Computed values

r2SCAN+D3(BJ) run on ordered AlP₀.₅Sb₀.₅ [#122], (110) surface plane, 6.2 Å slab finished: ionization potential = 5.35 eV
r2SCAN run on BaNbRhO₆ (barium niobium rhodium oxide) [#149], (11-20) surface plane, 5.3 Å slab finished: ionization potential = 6.02 eV
r2SCAN run on MgSnF₆ (magnesium tin fluoride) [#148], (11-20) surface plane, 13.3 Å slab finished: ionization potential = 9.90 eV
LDA run on CsVCl₆ (cesium vanadium chloride) [#216], (110) surface plane, 10.6 Å slab finished: ionization potential = 7.10 eV
SCAN+rVV10 run on RaCoO6At [P312], (11-20) surface, 5.2 Å film finished: ionization potential = 5.79 eV
HISS run on SrTe₃ (strontium telluride) [#113], (100) surface plane, 11.6 Å slab finished: ionization potential = 5.74 eV
PBEsol run on intermetallic Ba₃In₂Bi₄, (010) surface slab, ~7 Å thick, indexed on the ordered crystal's axes finished: ionization potential = 3.46 eV
r2SCAN run on Ba₂ThCu₂Se₅ (barium thorium copper selenide) [#12], (010) surface plane, 4.2 Å slab finished: ionization potential = 4.54 eV